Simulation summary

isolated Zn adatom on Pd(100) by DFT-PBEsol → energy change on exchange with a surface atom 0.299 eV
a single Pt adatom on Rh(110) by DFT-PBEsol → energy change on exchange with a surface atom 0.135 eV
a single Co adatom on one layer of pseudomorphic Pd on Cu(111) by r2SCAN+rVV10 (remark: a lower site may have been missed; the adatom is metastable, as it's lower once it enters or rearranges the surface; the adatom is partly embedded, or the surface buckles under it; the added element's arrangement is assumed) → energy change on exchange with a surface atom -0.550 eV